Simulation summary

- silanol-terminated SiO$_{2}$(101) in the α-cristobalite structure, α$_{OH}$ = 4.9 OH/nm² (single silanols only), reaction O-H* + SiMe3(OMe) + H2O → O-SiMe3* + MeOH + H2O (first ligand exchange), 1.63 nm² slab cell: ωB97M-V//r2SCAN+rVV10 (remark: not checked against measurements) E$_{coads}$ of both molecules before reaction, negative = bound -1.50 eV, E(separated products) − E(separated reactants) -0.42 eV, reaction energy at the most stable site found, from separated reactants to separated products -0.49 eV, reaction energy from separated reactants to adsorbed products, before desorption -1.49 eV, overall ΔE for desorbing the two volatile by-products 1.07 eV
- Si(110), with one F on each top Si atom, etch step (*Si)(*SiF)2SiF + H2O(g) + H2O(g) → (*Si)(*SiF)2Si(OH) + HF(g) + H2O(g) (H2O replacing F, with a second H2O as the proton's relay), 1.25 nm² cell: RPBE//r2SCAN+rVV10 (remark: not checked against measurements) total adsorption energy of the two co-adsorbed reactants (negative for exothermic adsorption) -0.20 eV, net energy change from isolated reactants to isolated products 0.31 eV, reaction energy from separated reactants to adsorbed products 0.77 eV, ΔE for desorbing both volatile reaction products -0.47 eV